Calculated properties

With DFT-PBEsol, we obtain for a Va_Hf× center in Y2HfN3 (No. 139) (supercell of 30 atoms) an electronic density of states near the Fermi level (within about 0.4 eV) of 0.103 states/eV per atom.
Calculations on Si substituting for Ge in Fe4IrCoGe2 (P-4m2) (1 in 8) with DFT (r2SCAN) yield an electronic density of states near the Fermi level (within about 0.4 eV) of 0.547 states/eV per atom, a spin polarization near EF of -26.00 %, a net magnetic moment of the simulation cell (spin only) of 45.28 Bohr magnetons and a highest spin magnetic moment among all atomic sites of 2.970 Bohr magnetons.
Calculations on YHf5N6 (No. 12) with hybrid DFT (HSE06) yield an electronic density of states near the Fermi level (within about 0.4 eV) of 0.234 states/eV per atom.
With DFT (r2SCAN), we obtain for the (001) surface of CaLaSe2 (I41/amd) (17.8 Å film) a theoretical band-gap energy of 0.00 eV.
With hybrid DFT (HSE06), we obtain for NbVO5 (No. 62) a theoretical largest gap near EF of 3.346 eV and a theoretical E_LUMO − E_HOMO of 3.346 eV.
With HISS, we obtain for a sheet of Sn3S5Se (P31m) (1 layer) a theoretical band-gap energy of 2.60 eV.
With optB88-vdW, we obtain for FePd6Zn5 (No. 12) (remark: doubtful: it includes the strain energy of another functional's geometry) a formation energy per atom of -0.48 eV per atom.
With DFT (r2SCAN), we obtain for a Va_Fe× center (next to 2 Co, 2 Fe, 6 Ni and 2 Pt) in Fe3CoPtNi3 (No. 69) (32-atom cell, chemical potentials of the pure elements) a defect formation energy of 1.69 eV.
Calculations on a (10-10)-oriented surface of LaPdPb (No. 189) (20.1 Å slab) with hybrid DFT (HSE06) yield a theoretical band-gap energy of 0.00 eV.
Calculations on a (100)-oriented surface of Ga5PAs4 (No. 119) (7.9 Å slab) with hybrid DFT (HSE06) yield a surface energy σ of 0.68 J/m².
With SOGGA, we obtain for a Fe_Ge center in Ba2GeSe4 (No. 11) (1 out of 4) a net magnetic moment of the simulation cell (spin only) of 4 Bohr magnetons and a highest spin magnetic moment among all atomic sites of 3.013 Bohr magnetons.
With DFT (r2SCAN), we obtain for CsK5S6 (No. 38) an enthalpy of mixing ΔH_mix from the P-62m end members KS and CsS of 7.012 meV/atom.
With MACE-MPA-0 (machine-learned potential), we obtain for a Va_La× center (next to 2 In and 10 La) in La7In (No. 225) (supercell of 32 atoms, under lanthanum-rich conditions) a defect formation energy of 1.32 eV.
Calculations on a Va_Sr× center in Sr2Au3AgGa4 (No. 115) (supercell of 30 atoms) with r2SCAN+rVV10 yield an electronic density of states near the Fermi level (within about 0.4 eV) of 0.417 states/eV per atom.
Calculations on a (010)-oriented surface of Pd4Au5 (No. 71) (8.5 Å slab) with PET-OMat-S (machine-learned potential) yield a surface energy σ of 1.36 J/m².
With DFT (r2SCAN), we obtain for a Mn_Sn× center in Zr6MnSn2 (No. 189) (supercell of 27 atoms) an average outward movement of the atoms coordinating the defect site of -0.052 angstrom and a maximum atomic displacement in the host lattice of 0.119 angstrom.